DFT results

gas-phase formation of Hf(CH3CH2O)F3 and HF from HfF4 and CH3CH2OH by protonolysis; ωB97X-D3(BJ); length of the newly formed Hf–O bond in the first product: 1.90 Å; MBO of the newly formed Hf–O bond in product 1: 1.06; Hirshfeld partial charge on the Hf atom of the first product: 0.99 e; H-F bond length in the second product (bond formed by the reaction): 0.93 Å; MBO(H–F) for the new bond in the second product: 0.97
first transition state in the aqueous cleavage of the Hf-O bond of HfF3-OSi(OH)3 (a cluster model of a silicate of Hf) by H3PO4, 3 further explicit waters, etchant at 1 mol/L, a path on which the metal first binds the new group; at this point: Hf-O forms; B3LYP-D4/C-PCM; Hf–O distance to the leaving group: 2.033 Å; imaginary-mode frequency νi (magnitude): 40 cm⁻¹; d(Hf–O) of the forming bond: 3.357 Å; angle between the incoming and leaving groups at the reaction center: 72 deg